Formula	Space group	Theory	Result
monoclinic GeIrS	P21/c	r²SCAN	elastic stiffness C11 276 GPa; elastic stiffness C12 79.2 GPa; elastic stiffness C13 87.6 GPa; elastic stiffness C22 352 GPa; elastic stiffness C23 84.7 GPa; elastic stiffness C33 296 GPa
trigonal nickel tantalate	P321	r2SCAN+U	elastic stiffness C11 345 GPa; elastic stiffness C12 149 GPa; elastic stiffness C13 172 GPa; elastic stiffness C33 354 GPa; elastic stiffness C44 136 GPa; elastic stiffness C14 0.0 GPa
monoclinic ordered Zr0.75Ti0.25Si	Pm	r²SCAN	elastic stiffness C11 309 GPa; elastic stiffness C12 76.5 GPa; elastic stiffness C13 81.0 GPa; elastic stiffness C22 261 GPa; elastic stiffness C23 110 GPa; elastic stiffness C33 237 GPa
CaNiCuZn	R3m	r²SCAN	elastic stiffness C11 155 GPa; elastic stiffness C12 65.7 GPa; elastic stiffness C13 23.6 GPa; elastic stiffness C33 90.2 GPa; elastic stiffness C44 15.1 GPa; elastic stiffness C14 3.5 GPa
monoclinic PdGeSeS2	C2/m	r2SCAN+rVV10	elastic stiffness C11 36.1 GPa; elastic stiffness C12 11.3 GPa; elastic stiffness C13 11.8 GPa; elastic stiffness C22 140 GPa; elastic stiffness C23 20.1 GPa; elastic stiffness C33 35.0 GPa
trigonal Ba6PdCu	P-31c	r²SCAN	elastic stiffness C11 22.0 GPa; elastic stiffness C12 7.6 GPa; elastic stiffness C13 6.2 GPa; elastic stiffness C33 25.9 GPa; elastic stiffness C44 4.8 GPa; elastic stiffness C15 -0.2 GPa
tetragonal MgGa2Te4	I-4	r2SCAN+rVV10	elastic stiffness C16 0.7 GPa
monoclinic Mg3Ni7As4	C2/m	r²SCAN	elastic stiffness C46 2.5 GPa
triclinic Nb3S5	P1	r²SCAN	elastic stiffness C44 61.5 GPa; elastic stiffness C55 68.9 GPa; elastic stiffness C66 56.2 GPa; elastic stiffness C14 8.1 GPa; elastic stiffness C15 -0.5 GPa; elastic stiffness C16 2.6 GPa
monoclinic W3GaAl3Ge2	C2	r²SCAN	elastic stiffness C11 357 GPa; elastic stiffness C12 87.2 GPa; elastic stiffness C13 93.9 GPa; elastic stiffness C22 351 GPa; elastic stiffness C23 83.9 GPa; elastic stiffness C33 439 GPa
tetragonal CaRu4P3	P4/mmm	r²SCAN	elastic stiffness C11 252 GPa; elastic stiffness C12 124 GPa; elastic stiffness C13 43.2 GPa; elastic stiffness C33 120 GPa; elastic stiffness C44 45.7 GPa; elastic stiffness C66 149 GPa
monoclinic CsI4	P21/c	r2SCAN+rVV10	elastic stiffness C44 4.1 GPa; elastic stiffness C55 4.5 GPa; elastic stiffness C66 12.4 GPa; elastic stiffness C15 -2.4 GPa; elastic stiffness C25 -3.4 GPa; elastic stiffness C35 2.4 GPa
triclinic Ba5Mo2N7	P-1	r²SCAN	elastic stiffness C11 101 GPa; elastic stiffness C12 44.2 GPa; elastic stiffness C13 46.5 GPa; elastic stiffness C22 103 GPa; elastic stiffness C23 42.1 GPa; elastic stiffness C33 100 GPa
triclinic NaLiAs2S4	P1	r²SCAN	elastic stiffness C44 7.6 GPa; elastic stiffness C55 9.9 GPa; elastic stiffness C66 9.5 GPa; elastic stiffness C14 -0.4 GPa; elastic stiffness C15 3.2 GPa; elastic stiffness C16 0.4 GPa
rhombohedral Ca4Ag2AuZn	R-3m	r²SCAN	elastic stiffness C11 63.9 GPa; elastic stiffness C12 33.4 GPa; elastic stiffness C13 32.2 GPa; elastic stiffness C33 66.5 GPa; elastic stiffness C44 14.9 GPa; elastic stiffness C14 -0.9 GPa
Sc2VRu5B2	P4/mbm	r²SCAN	elastic stiffness C11 374 GPa; elastic stiffness C12 195 GPa; elastic stiffness C13 144 GPa; elastic stiffness C33 439 GPa; elastic stiffness C44 109 GPa; elastic stiffness C66 123 GPa
KNi2In9	P6/mmm	r²SCAN	elastic stiffness C11 89.7 GPa; elastic stiffness C12 42.1 GPa; elastic stiffness C13 26.5 GPa; elastic stiffness C33 89.9 GPa; elastic stiffness C44 21.8 GPa
monoclinic DyMoO4Cl	C2/m	r²SCAN	elastic stiffness C11 154 GPa; elastic stiffness C12 44.0 GPa; elastic stiffness C13 69.0 GPa; elastic stiffness C22 166 GPa; elastic stiffness C23 29.4 GPa; elastic stiffness C33 131 GPa
triclinic C22H34MnN6O12	P-1	r2SCAN+rVV10	elastic stiffness C45 2.3 GPa; elastic stiffness C46 1.8 GPa; elastic stiffness C56 0.4 GPa
monoclinic C2H8CaO6P2	C2/c	r2SCAN+rVV10	elastic stiffness C44 27.8 GPa; elastic stiffness C55 12.5 GPa; elastic stiffness C66 8.2 GPa; elastic stiffness C15 -3.8 GPa; elastic stiffness C25 -5.8 GPa; elastic stiffness C35 -5.9 GPa
CrB-type vanadium monoboride	Cmcm	r²SCAN	elastic stiffness C44 227 GPa; elastic stiffness C55 298 GPa; elastic stiffness C66 224 GPa
triclinic C20H16N4O16Yb2	P-1	r2SCAN+rVV10	elastic stiffness C44 11.7 GPa; elastic stiffness C55 27.2 GPa; elastic stiffness C66 16.4 GPa; elastic stiffness C14 8.2 GPa; elastic stiffness C15 1.2 GPa; elastic stiffness C16 -5.9 GPa
monoclinic Ni5Pt2	C2/m	r²SCAN	elastic stiffness C11 340 GPa; elastic stiffness C12 181 GPa; elastic stiffness C13 141 GPa; elastic stiffness C22 316 GPa; elastic stiffness C23 186 GPa; elastic stiffness C33 348 GPa
triclinic EuSi2O2N2	P1	r²SCAN	elastic stiffness C11 267 GPa; elastic stiffness C12 77.8 GPa; elastic stiffness C13 53.8 GPa; elastic stiffness C22 187 GPa; elastic stiffness C23 57.5 GPa; elastic stiffness C33 239 GPa